DFT results

Compound	Symmetry	Functional	Result
CaRhAlSi2	I-4m2	r²SCAN	max. NQR freq. (Al) 0.184 MHz; principal component of the electric field gradient at the silicon site 1.20 ×10²¹ V/m²; electric field gradient asymmetry η at the silicon nucleus 0.68
strontium hafnium iridium oxide (Sr2HfIrO6)	#225	r²SCAN	max. NQR freq. (O) 1.24 MHz